First-principles data

Q: What does r2SCAN+SOC give for holes in the valence band of rhombohedral InAlO2 (No. 166) (remark: The undoped crystal's own electrons and holes change the coefficient by 10 μV/K or more up to 10¹⁸ per cm³ at 300 K, up to 10¹⁹ at 600 K and up to 10¹⁹ at 900 K, and the second set's often at heavier doping and lower temperature too. Those values hang on the gap, and on giving electrons and holes the same relaxation time. r2SCAN usually makes a gap too narrow. HSE06 gives these bands a gap of 0.38 eV)?
A: The Seebeck coefficient α for a doping density of 1e+18/cm³ at 900 K is 96 μV K⁻¹, the Seebeck coefficient α for a doping density of 1e+19/cm³ at 900 K is 124 μV K⁻¹ and the Seebeck coefficient α for a doping density of 1e+20/cm³ at 900 K is 95 μV K⁻¹.

Task: estimate the r2SCAN+SOC result for holes in the valence band of tetragonal HgZnTe2 (No. 115) (remark: The undoped crystal's own electrons and holes change the coefficient by 10 μV/K or more up to 10¹⁸ per cm³ at 600 K and up to 10¹⁹ at 900 K, and the second set's often at heavier doping and lower temperature too. Those values, of which some even have their sign reversed, hang on the gap, and on giving electrons and holes the same relaxation time. r2SCAN usually makes a gap too narrow. HSE06 gives these bands a gap of 0.67 eV).
Answer: Seebeck coefficient α for a doping density of 1e+18/cm³ at 900 K -90 μV K⁻¹, Seebeck coefficient α for a doping density of 1e+19/cm³ at 900 K 303 μV K⁻¹, Seebeck coefficient α for a doping density of 1e+20/cm³ at 900 K 214 μV K⁻¹ and Seebeck coefficient α for a doping density of 1e+21/cm³ at 900 K 84 μV K⁻¹

Task: estimate the HSE06+SOC result for holes in the valence band of trigonal In2AlF9 (No. 150).
Answer: Seebeck coefficient α for a doping density of 1e+18/cm³ at 900 K 888 μV K⁻¹, Seebeck coefficient α for a doping density of 1e+19/cm³ at 900 K 690 μV K⁻¹, Seebeck coefficient α for a doping density of 1e+20/cm³ at 900 K 491 μV K⁻¹ and Seebeck coefficient α for a doping density of 1e+21/cm³ at 900 K 293 μV K⁻¹

Q: What does HSE06+SOC give for holes in Ga5As3S3 (Pmm2)?
A: The Seebeck coefficient α for a doping density of 1e+18/cm³ at 900 K is 541 μV K⁻¹, the Seebeck coefficient α for a doping density of 1e+19/cm³ at 900 K is 343 μV K⁻¹, the Seebeck coefficient α for a doping density of 1e+20/cm³ at 900 K is 152 μV K⁻¹ and the Seebeck coefficient α for a doping density of 1e+21/cm³ at 900 K is 44 μV K⁻¹.